Simulation summary

According to PET-OMat-S (machine-learned potential), Rb₂TeBr₄ [I4/mmm] has a volume of 42.5 Å³/atom. At the optB88-vdW level, VFeRhPt [Pmmm] (+0.5% uniaxial strain along [001]) (remark: doubtful) shows a net magnetic moment of 0.43 μB/atom. According to HSE06, InAl3As2Sb2 [R3m] (at 1.5 GPa) has a lowest optical phonon at the zone centre (negative if imaginary) of 42.14 cm⁻¹. At the PBEsol level, BaS3 [Aea2] (+1.2% uniaxial strain along [010]) (remark: without LO-TO splitting) shows a highest zone-center phonon frequency of 470 cm-1.